First-principles data

Crystal & Case & Functional & Remark & Bader effective charge of the Si being attacked [e] & Partial charge (Bader) on the leaving C [e] \\
\hline
porous OSG (SiCOH) network of composition Si$_{27}$C$_{18}$O$_{45}$H$_{54}$ with three Si atoms for every two methyl groups & reaction Si-CH3 + NH3 → Si-NH2 + CH4 of one molecule with one Si-CH3 bond, at one 1.84 Å bond picked for a low transition state and for a low product, with the attacked Si bonded to 3 O and 1 C, and the leaving C to 3 H and 1 Si at angles of 111°, 111° and 111° to the bond, before the molecule comes & r2SCAN+rVV10 & the glass is a bond-switching model & 3.15 & -0.77 \\
a-SiCN:H with 39 at.% H (modeled as Si$_{36}$N$_{22}$C$_{28}$H$_{54}$) & reaction Si-C + HF → Si-F + H-C of one molecule with one Si-C bond, at one 1.92 Å bond picked for a low transition state, with the attacked Si bonded to 2 N and 2 C, and the leaving C to 1 H and 3 Si at angles of 93°, 102° and 146° to the bond, before the molecule comes & r2SCAN+rVV10 & the glass is a bond-switching model & 2.87 & -2.11 \\